Simulation summary

At the r²SCAN level, the (11-20) surface plane of YScCSe (P6_3mc) (3.6 Å thin film) shows an ionization potential of 4.00 eV. According to SG4, the As_Se defect (site 1 of 2) in Tl2Hg3Se4 (C2/c) (1 out of 16) (remark: doubtful: it includes the strain energy of another functional's geometry) has a substitution energy of 1.39 eV. At the PBEsol level, Ti3MoNi2 (P4/mmm) shows a bulk modulus of 173 GPa. Experimentally, bulk LiI (Fm-3m) has a band gap of 5.9 eV. According to evGW0@r2SCAN, the (110) surface plane of cubic LiI (8.4 Å thin film) has a theoretical smallest direct gap of 6.646 eV. At the HSE06 level, the (010) surface plane of Pb6Se5 (C2/m) (6.3 Å thin film) (remark: doubtful: this k-mesh is coarse for a metal) shows an ionization potential of 5.02 eV. At the r2SCAN+rVV10 level, the (10-10) surface plane of Zr3MnAl3Si2 (P-62m) (17.0 Å thin film) shows a theoretical band gap of 0.00 eV. According to MACE-MPA-0 (machine-learned potential), Zr3Pd2In (P4/mmm) (remark: without LO-TO splitting) has a top optical phonon of 174 cm⁻¹. At the PBEsol level, Sc3PtGa2Al3 (P-62m) shows a volume of 17.3 Å³ per atom. At the PBEsol level, the neutral Sb_Ag defect in BaPdAgSb2 (P4/nmm) (30 atoms per supercell, pure elements as reference) shows a defect formation energy of 0.93 eV. According to r²SCAN, the Si_Ga defect in Zr3Ru4Ga (R-3m) (1 out of 4) has a substitution energy of -0.31 eV. According to AM05, MnFe4 (Fmmm) has a theoretical band gap of 0.00 eV. At the mBEEF level, the neutral O_i defect in La2H5 (I4_1/amd) (28-atom supercell) (remark: doubtful: the average over energy may be far from the value at the Fermi level itself, and can even change the other way) shows a density of states within about 0.4 eV of the Fermi level of 0.136 states/eV per atom.